orthorhombic silver(III) oxide (Fdd2, no. 43) | r2SCAN (remark: the crystal is unstable) | energy cost of O2 loss: -0.80 eV per molecule
tetragonal InOsO4 (I41md, no. 109), species: O2 | r2SCAN | energy cost of O2 loss: 2.66 eV per molecule | weight fraction released as O2 in the first step: 2.2 %
trigonal Ba3SrBi2O9 (P-3m1, no. 164) | r2SCAN (remark: the crystal is unstable) | energy cost of O2 loss: 1.55 eV per molecule
cubic TlBa2SbO6 (Fm-3m, no. 225) | r2SCAN (remark: the crystal is unstable) | energy cost of O2 loss: 2.87 eV per molecule
tetragonal K3CoO4 (I-42m, no. 121) | r2SCAN+U (remark: the crystal is unstable) | energy cost of O2 loss: -2.12 eV per molecule
monoclinic Ag2P2O7 (C2/m, no. 12) | r2SCAN (remark: the crystal is unstable) | energy cost of O2 loss: 0.20 eV per molecule
tetragonal Sr2CoSi2O7 (P-421m, no. 113), species: O2 | r2SCAN+U | energy cost of O2 loss: 5.34 eV per molecule | weight fraction released as O2 in the first step: 4.0 %
monoclinic CmBO3 (P21/m, no. 11), species: O2 | r2SCAN | energy cost of O2 loss: 9.21 eV per molecule | weight fraction released as O2 in the first step: 9.8 %
orthorhombic lithium orthogermanate (Cmcm, no. 63) | r2SCAN | energy cost of O2 loss: 7.44 eV per molecule | weight fraction released as O2 in the first step: 19.5 %
tetragonal KBaAg2O4 (P4/mmm, no. 123) | r2SCAN (remark: the crystal is unstable) | energy cost of O2 loss: -0.28 eV per molecule
high-temperature monoclinic bismuth phosphate | r2SCAN | energy cost of O2 loss: 6.18 eV per molecule | weight fraction released as O2 in the first step: 3.9 %
double perovskite NaBa2IO6 | r2SCAN | energy cost of O2 loss: 3.02 eV per molecule | weight fraction released as O2 in the first step: 12.3 %
monoclinic NaLiNi2O4 (C2/m, no. 12) | r2SCAN+U (remark: the crystal is unstable) | energy cost of O2 loss: 1.88 eV per molecule
monoclinic lithium metaplumbate (C2/c, no. 15) | r2SCAN (remark: the crystal is unstable) | energy cost of O2 loss: 1.46 eV per molecule
rhombohedral strontium zirconate (R-3c, no. 167) | r2SCAN | energy cost of O2 loss: 11.92 eV per molecule | weight fraction released as O2 in the first step: 18.8 %
orthorhombic Rb5TlO4 (Cmc21, no. 36) | r2SCAN (remark: the crystal is unstable) | energy cost of O2 loss: 4.05 eV per molecule